DFT results

## cubic Sc3GaN (Pm-3m)
HSE06 results
density of states N(E) averaged over approximately E_F ± 0.4 eV: 0.365 states/eV per atom